r²SCAN run on Hf2Pr2O5S2 (space group I4/mmm, tetragonal), lattice parameters set to Pr2Ti2O5S2 values finished: theoretical electronic band gap = 0.74 eV
r²SCAN run on bismuth(III) telluride (Bi2Te3), 2D sheet finished: theoretical electronic band gap = 1.31 eV
r2SCAN0 run on C12H6N2O2S2 (space group P21/c, monoclinic), at 2 GPa finished: theoretical electronic band gap = 2.29 eV
BLYP run on Al3NiCoIrZr3 (space group P-6, hexagonal) finished: theoretical electronic band gap = 0.00 eV
r2SCANh run on sodium actinium lead sulfide (NaAcPb2S4) (space group Fmmm, orthorhombic) finished: theoretical electronic band gap = 1.62 eV
r²SCAN run on tetragonal triuranium silicide, (100) plane strained biaxially by +2.4% finished: theoretical electronic band gap = 0.00 eV; vs measured: unstrained U3Si (I4/mcm): band gap = 0 eV (metallic, no gap)
HSE06 run on strontium indate (SrIn2O4) (space group Ama2, orthorhombic), ε_biax = +1.5% in the (001) plane, all other strains zero finished: theoretical electronic band gap = 2.83 eV; vs measured: unstrained SrIn2O4 (tunnel structure, Pnma): band gap = 3.6 eV
r2SCAN+D3(BJ) run on Mo3WS4Te4 (space group P-6m2, hexagonal), [11-20]–[1-100] shear strain: +0.75% finished: theoretical electronic band gap = 0.00 eV